DFT results

Q: What does DFT (r2SCAN) give for non-crystalline HfTiSiAlOx (Hf:Ti:Si:Al = 45:24:23:8) (remark: a learned potential made the glass)?
A: The total dielectric constant (electronic + ionic) is 14.3.

Q: What does DFT (r2SCAN) give for non-crystalline Si-Zr-La-O-N (cation ratio Si:Zr:La = 66:19:15, N/(N+O) = 0.35) (remark: a learned potential made the glass)?
A: The total dielectric constant (electronic + ionic) is 12.4.

Q: What does DFT (r2SCAN) give for non-crystalline TaBaSrOx (Ta:Ba:Sr = 62:30:8) (remark: a learned potential made the glass)?
A: The total dielectric constant (electronic + ionic) is 15.5.

Task: estimate the DFT (r2SCAN) result for non-crystalline AlMgLaOx (Al:Mg:La = 75:19:6) (remark: a learned potential made the glass).
Answer: total dielectric constant (electronic + ionic) 9.51